Tb(OH)2Cl [P21/m] by r2SCAN meta-GGA → average volume of terbium atoms by Bader partitioning 13.9 Å³, average volume of oxygen atoms by Bader partitioning 13.1 Å³, average volume of hydrogen atoms by Bader partitioning 2.2 Å³, average volume of chlorine atoms by Bader partitioning 26.9 Å³
monoclinic YAg$_2$ScSe$_4$ (yttrium silver scandium selenide) [P2/m] by r2SCAN meta-GGA → V$_{zz}$(Y) 1.83 ×10²¹ V/m², η of the EFG at Y 0.30, V$_{zz}$(Sc) 0.62 ×10²¹ V/m², η of the EFG at Sc 0.67, Sc quadrupolar coupling magnitude 3.31 MHz, position of the highest-frequency peak in the scandium NQR spectrum 0.676 MHz
tetragonal Sr$_2$IrInC (strontium iridium indium carbide) [P4/mmm] by r2SCAN meta-GGA → V$_{zz}$(Sr) -10.7 ×10²¹ V/m², η of the EFG at Sr 0.40, Sr quadrupolar coupling magnitude 78.9 MHz, position of the highest-frequency peak in the strontium NQR spectrum 13.0 MHz, V$_{zz}$(In) -9.91 ×10²¹ V/m², η of the EFG at In 0.00
SrBi2InO6 [R3] by r2SCAN meta-GGA → n(In 5p) per atom summed over filled states 0.7, In 5p-band center vs. E$_F$ (occupied states) -4.12 eV, n(O 2p) per atom summed over filled states 5.0, O 2p-band center vs. E$_F$ (occupied states) -3.20 eV
orthorhombic Nb$_4$RhC$_2$ (niobium rhodium carbide) [Cmcm] by r2SCAN meta-GGA → 4d-projected local density of states at the Fermi level per eV per niobium atom 0.58, 4d-projected local density of states at the Fermi level per eV per rhodium atom 0.71, 2p-projected local density of states at the Fermi level per eV per carbon atom 0.099
alpha-SnPbF$_4$ [P4/nmm] by r2SCAN+rVV10 → effective mass of electrons 0.67 mₑ
orthorhombic Hg$_2$InCl (mercury indium chloride) [Cmcm] by r2SCAN+rVV10 → volume per atom 26.7 Å^3/atom
NaH2SI [Pmma] by r2SCAN+rVV10 → electron effective mass parallel to the layers 0.42 mₑ, electron density-of-states effective mass 0.37 mₑ, 300 K effective density of conduction-band states N$_C$ 5.7e+18 per cm³, CB1–CB2 separation 0.54 eV, effective mass (holes) 1.9 mₑ, in-plane m$_h$* 2.2 mₑ
Mn3YCs2Cl12 [R-3m, #166] by r2SCAN+U+rVV10 → calculated band gap in the semiconducting spin channel 4.56 eV
C10H18N2NiO8 [P21/c] by r2SCAN+rVV10 → n(C 2p) per atom summed over filled states 2.6, DOS-weighted average of E − E$_{VBM}$ over occupied C 2p states -6.39 eV, n(O 2p) per atom summed over filled states 4.8, DOS-weighted average of E − E$_{VBM}$ over occupied O 2p states -4.88 eV
tetragonal ScPdPtCu intermetallic [I-4m2] by r2SCAN meta-GGA → V$_{zz}$(Sc) -1.96 ×10²¹ V/m², η of the EFG at Sc 0.00, Sc quadrupolar coupling magnitude 10.4 MHz, position of the highest-frequency peak in the scandium NQR spectrum 2.23 MHz, V$_{zz}$(Pd) 10.8 ×10²¹ V/m², η of the EFG at Pd 0.00
orthorhombic ScIr$_2$Ga$_3$ intermetallic [Cmcm] by r2SCAN meta-GGA → plasma frequency 4.52 eV, rms band velocity at the Fermi level 6.09 ×10⁵ m/s, product of resistivity and mean free path 15.5 ×10⁻¹⁶ Ω m², min. plasma freq. 3.76 eV, largest intraband plasma frequency 5.34 eV, ρ × λ (best axis) 12.2 ×10⁻¹⁶ Ω m²